{"compound": "stannite Cu2ZnGeSe4", "space_group": "I-42m", "system": "Ir substituting for Ge, 1 in 4", "method": "BLYP", "remark": "doubtful: it includes the strain energy of another functional's geometry", "substitution energy [eV]": 1.7}
{"compound": "Ba5Sb2O2", "space_group": "C2/m", "method": "HSE06", "computed band gap [eV]": 1.6}
{"compound": "Cr3Si-type Nb3Pt", "system": "vanadium on the Pt site, substituted fraction x = 1/8", "method": "r²SCAN+rVV10", "substitution energy [eV]": 1.1}
{"compound": "Ta5Nb2MoC8", "space_group": "C2/m", "system": "Ti substituting for Ta (site 1 of 4), 1 in 10", "method": "r²SCAN+D3(BJ)", "substitution energy [eV]": -1.0}
{"compound": "Ba4BiSe2", "space_group": "I41/amd", "system": "P_Se, substituted fraction x = 1/8", "method": "r2SCAN", "substitution energy [eV]": 1.2}
{"compound": "Cs4HgP2 (11-20)", "space_group": "R-3m", "system": "thickness t = 6.1 Å", "method": "HSE06", "computed band gap [eV]": 0.8}
{"compound": "PtCu3Al3", "space_group": "R3m", "system": "neutral Al vacancy (next to 6 Al and 6 Cu), 28-atom cell", "method": "r2SCAN", "mean outward shift of the defect site's first shell of neighbours [Å]": -0.002, "largest shift of a host atom [Å]": 0.052}
{"compound": "Sr2Pd4GeAs3", "space_group": "C222", "system": "La_Sr, substituted fraction x = 1/6", "method": "PET-OMat-S (machine-learned potential)", "substitution energy [eV]": -0.9}
{"compound": "CaAuAl2 (0 0 1)", "space_group": "Cmcm", "system": "thickness t = 14.0 Å", "method": "r²SCAN+SOC", "density of states within about 0.2 eV of the Fermi level [states/eV per atom]": 0.524}
{"compound": "Ca2Pd4Ga3Sb", "space_group": "P-4m2", "system": "neutral Ga vacancy (4-fold site), 30-atom cell, from the pure elements", "method": "rev-vdW-DF2", "remark": "doubtful: it includes the strain energy of another functional's geometry", "formation energy [eV]": 0.7}
{"compound": "C15 GdNi2", "system": "Y_Gd, substituted fraction x = 1/8", "method": "HSE06", "density of states within about 0.4 eV of the Fermi level [states/eV per atom]": 0.453, "spin polarisation near the Fermi level [%]": 43.58, "net spin moment of the cell [μB]": 48.84, "largest spin moment on one atom [μB]": 7.433}
{"compound": "Cd9Se3Te5S", "space_group": "P3", "system": "well-separated dopants", "method": "LDA", "remark": "doubtful: it includes the strain energy of another functional's geometry", "interaction energy of the pair (negative for attraction) [eV]": -0.036}
{"compound": "Ti4Ni5Ag3Al4", "space_group": "P-43m", "method": "PBEsol", "formation energy [eV per atom]": -0.4}
{"compound": "Zr2NbAu", "space_group": "P4/mmm", "method": "r²SCAN+SOC", "density of states within about 0.2 eV of the Fermi level [states/eV per atom]": 0.978, "mean Fermi velocity [10⁵ m/s]": 3.856}
{"compound": "Ir2Pt (1 0 0)", "space_group": "I4/mmm", "system": "thickness t = 9.6 Å", "method": "PET-MAD-S 1.6 (machine-learned potential)", "surface energy [J/m²]": 2.6}
{"compound": "LuSbI6", "space_group": "C2", "system": "Br_I (site 3 of 3), substituted fraction x = 1/24", "method": "r²SCAN+D3(BJ)", "lattice constant a [Å]": 7.441, "lattice constant b [Å]": 12.89, "lattice constant c [Å]": 7.376, "mean distance from the doped site to its 2 nearest neighbours [Å]": 2.812, "change in volume per atom [%]": -0.543}
{"compound": "Co4CuNi3P4", "space_group": "I-42m", "method": "PET-OMat-S (machine-learned potential)", "transverse speed of sound in a polycrystal [km/s]": 2.870, "elastic Debye temperature [K]": 431.8}
{"compound": "Ru5Rh2Al7", "space_group": "P2/m", "system": "Cu_Rh, substituted fraction x = 1/4", "method": "HSE06", "remark": "doubtful: it includes the strain energy of another functional's geometry", "substitution energy [eV]": 1.3}
{"compound": "La3CuO6", "system": "(110) film, about 10 Å thick (on the ordered crystal's own axes), with Se for the outermost O", "method": "OFR2", "computed band gap [eV]": 0.4}
{"compound": "Sr2CuGe2O7", "space_group": "P-421m", "method": "HSE06", "net magnetic moment [μB per atom]": 0.1}
{"compound": "Nb3Au2", "space_group": "I4/mmm", "system": "Sb_Au, substituted fraction x = 1/10", "method": "r²SCAN+SOC", "density of states within about 0.4 eV of the Fermi level [states/eV per atom]": 0.575}
{"compound": "Cd3Hg2S5", "space_group": "Imm2", "system": "(100) surface, 8.3 Å film", "method": "PBEsol", "ionization potential [eV]": 5.8}
{"compound": "ordered BaZnSi0.5Sn0.5 (11-20)", "space_group": "P-6m2", "system": "thickness t = 9.0 Å", "method": "HISS", "computed smallest direct gap [eV]": 0.558}
{"compound": "Sc5Te3", "space_group": "P63/mcm", "system": "Ti_Sc (5-fold site), substituted fraction x = 1/20", "method": "SG4", "density of states within about 0.4 eV of the Fermi level [states/eV per atom]": 0.911}